Calculated properties

| Crystal | Space group | Case | Theory | Remark | Result | lab value |
|---|---|---|---|---|---|---|
| TiAu4 | I4/m | - | DFT-PBEsol | doubtful | mean density of states in a window of roughly ±0.2 eV centred on E$_F$ 0.476 states/eV per atom | - |
| scandium indium nitride (ScInN$_2$) | P3m1 | point defect $\mathrm{V_{In}}^{0}$, -2% biaxial strain in the (0001) plane, 36-atom supercell | DFT-PBEsol | - | net spin magnetic moment per cell 3 Bohr magnetons; maximum local spin moment 0.510 Bohr magnetons | - |
| WReS4 | Cm | sheet, 2 layers | optB88-vdW | - | work function φ 4.5 eV | - |
| K2TaNbO6 | Pm | neutral O vacancy (site 2 of 5), 30-atom cell, from the pure elements | MACE-MPA-0 (machine-learned potential) | - | energy of formation 4.8 eV | - |
| CuIn2 | C2/m | (010) surface, 7.1 Å film | DFT-PBE | - | work function φ 4.1 eV | - |
| B2 FeCo | - | - | DFT-PBE | - | lattice parameter a 2.845 Å; D$_{calc}$ 8.278 g/cm^3; nearest-neighbor distance averaged over all atoms 2.464 Å; shortest interatomic distance 2.464 Å | a = 2.86 Å (wairauite), density = 8.23 g/cm³ (wairauite, calculated from X-ray cell) |
| niobium molybdenum sulfide (NbMoS$_4$) | Cm | atomically thin sheet, thickness of 3 layers | revPBE | - | work function φ 6.0 eV | - |
| ruthenium cobalt silicide (RuCoSi$_2$) | P2$_1$ | (1 0 0) facet, 4.6 Å slab | DFT-PBEsol | - | nearest-neighbor distance averaged over all atoms 2.308 Å; distance between the top and bottom atomic planes of the slab 3.328 Å; shortest interatomic distance 2.298 Å | - |